Calculated properties

When the gas-phase dissociation SbCl2(OSiMe3) → SbCl2 + OSiMe3 is calculated with CCSD(T)//ωB97X-D3(BJ) (remark: not checked against measurements), the bond dissociation energy at 0 K is 4.01 eV.